DFT results

1. bixbyite In2O3 (Ia-3), oxygen divacancy (V_O–V_O), in its lowest form at each charge: HSE06 (remark: the pair may not be bound; an unsure charge correction; not checked against measurements) relaxation volume of the defect with charge +4, electron chemical potential at the VBM 10.6 Å3, trace of the relaxation volume tensor for q = +4, EF at the CBM 34.3 Å3
2. Si, Y interstitial (Y_i), in its lowest form at each charge: r2SCAN (remark: the spin is unsure) relaxation volume of the defect with charge +1, electron chemical potential at the VBM 23.7 Å3, trace of the relaxation volume tensor for q = +1, EF at the CBM 20.9 Å3, ∂E^f/∂ε_biax, (001) plane, tensile ε > 0, q = +1, EF = VBM -182 meV/%, strain derivative of the defect formation energy for uniaxial stress along [110] (tensile strain positive), charge state +1, EF at the VBM, minimum over defect orientations -94 meV/%, maximum strain derivative of the defect formation energy over orientations, uniaxial tension along [110], charge state +1, Fermi level at the VBM -76 meV/%
3. m-ZrO2, Mn interstitial (Mn_i), in the lowest form on its migration path: r2SCAN (remark: a rival form or path lies close; not checked against measurements) relaxation volume of the defect with charge +3, electron chemical potential at the VBM 8.2 Å3, trace of the relaxation volume tensor for q = +3, EF at the CBM 8.6 Å3
4. NiAl (Pm-3m), Ge on Al's site: r2SCAN ΔV_rel, 216-site supercell 0.6 Å3, d_min(defect–Ni) 2.45 Å, Bader net charge of the germanium atom forming the defect -0.14 e
5. beta-Ga2O3, Zn substitutional on Ga (Zn_Ga), in its lowest form at each charge: DD-r2SCAN (remark: not checked against measurements) relaxation volume of the defect with charge +1, electron chemical potential at the VBM 6.0 Å3, trace of the relaxation volume tensor for q = +1, EF at the CBM 13.2 Å3
6. TiSi2 (Cmcm), O at a vacancy trap on the Si sublattice, the lowest of the inequivalent Si sites, O next to 1 Si and 2 Ti: r2SCAN (remark: rough, from a coarse k-mesh) V_rel 1.9 Å3
7. GaN, W interstitial (W_i), in the lowest form on its migration path: HSE06 (remark: not checked against measurements) relaxation volume of the defect with charge +3, electron chemical potential at the VBM 21.1 Å3, trace of the relaxation volume tensor for q = +3, EF at the CBM 39.4 Å3
8. alpha-quartz SiO2 (P3221), F on O's site next to F on O's site, in its lowest form at each charge: HSE06 (remark: not checked against measurements) Ω_rel at q = 0 9.4 Å3, formation energy sensitivity to equibiaxial tensile strain in the (001) plane for the defect with charge 0, ∂E_form/∂ε -18 meV/%, rate of change of the formation energy with uniaxial-stress tensile strain along [100], q = 0, lowest value over orientations -57 meV/%, maximum ∂E_form/∂ε over orientations, uniaxial tension along [100] with lateral relaxation, charge state 0 21 meV/%
9. rutile GeO2 (P4_2/mnm), Ni substitutional on Ge (Ni_Ge), in its lowest form at each charge: r2SCAN (remark: not checked against measurements) Ω_rel at q = 0 -1.8 Å3, formation energy sensitivity to equibiaxial tensile strain in the (001) plane for the defect with charge 0, ∂E_form/∂ε 42 meV/%, slope of defect formation energy vs. axial tensile strain, uniaxial stress in the [100] direction, q = 0 11 meV/%
10. CsCl-type RuAl, Ir substitutional on Al (Ir_Al): r2SCAN (remark: not checked against measurements) V_rel 2.9 Å3, on-site magnetic moment of the solute 1.0 Bohr magnetons, defect-induced change in total magnetic moment 3.3 Bohr magnetons, biaxial strain coefficient of the formation energy, (001) plane, tensile strain positive -43 meV/%, ∂E_form/∂ε for [100] uniaxial loading with free lateral relaxation, tensile strain positive -15 meV/%
11. MgO, Ga substitutional on Mg (Ga_Mg), in its lowest form at each charge: HSE06 (remark: not checked against measurements) relaxation volume of the defect with charge +1, electron chemical potential at the VBM -0.6 Å3, trace of the relaxation volume tensor for q = +1, EF at the CBM 9.7 Å3, ∂E^f/∂ε_biax, (001) plane, tensile ε > 0, q = +1, EF = VBM 9 meV/%, strain derivative of the defect formation energy under uniaxial tension along [110], charge state +1, Fermi level at the VBM 4 meV/%
12. Au (Fm-3m), substitutional Fe (Fe_Au): r2SCAN ΔV_rel, 216-site supercell -3.7 Å3, d_min(defect–Au) 2.86 Å, Bader net charge of the iron atom forming the defect 0.89 e, local magnetic moment of the Fe defect atom, positive when parallel to the cell's total moment 3.30 Bohr magnetons
13. CoSi2 (Fm-3m), Al substitutional on Co (Al_Co): r2SCAN ΔV_rel, 192-site supercell 10.8 Å3, d_min(defect–Si) 2.48 Å, Bader net charge of the aluminum atom forming the defect 1.87 e
14. 4H-SiC (P6_3mc), Be substitutional on C (Be_C), in its lowest form at each charge: DD-r2SCAN (remark: the same atoms are lower as another defect; not checked against measurements) relaxation volume of the defect with charge -2, electron chemical potential at the VBM 11.0 Å3, trace of the relaxation volume tensor for q = -2, EF at the CBM 10.0 Å3, ∂E^f/∂ε_biax, (001) plane, tensile ε > 0, q = -2, EF = VBM -230 meV/%, strain derivative of the defect formation energy under uniaxial tension along [100], charge state -2, Fermi level at the VBM -92 meV/%
15. β-Si3N4, native Si interstitial (Si_i), in its lowest form at each charge: HSE06 (remark: not checked against measurements) relaxation volume of the defect with charge +1, electron chemical potential at the VBM 4.2 Å3, trace of the relaxation volume tensor for q = +1, EF at the CBM 6.4 Å3
16. polar orthorhombic HfO2 (Pca2_1), N–vacancy complex (N_O–V_O), in the lowest form on its migration path: HSE06 (remark: a rival form or path lies close; not checked against measurements) relaxation volume of the defect with charge +1, electron chemical potential at the VBM 1.3 Å3, trace of the relaxation volume tensor for q = +1, EF at the CBM 2.7 Å3